First-principles data

Calculations on NiCuAl2 (space group P4/mmm, #123) with r2SCAN yield a volume of 12 A^3/atom. Calculations on face-centered cubic aluminum (at a pressure of 12 GPa) with PET-OMAD-S (machine-learned potential) yield a polycrystalline longitudinal elastic wave velocity vl of 8.075 km s⁻¹, a polycrystalline shear wave velocity of 4.360 km s⁻¹ and a ΘD (elastic) of 595.6 K. When Al (Fm-3m) at ambient pressure is measured, the longitudinal speed of sound is 6.42 km/s (298 K), the transverse speed of sound is 3.04 km/s (approximate) and the Debye temperature is 398 K (representative value).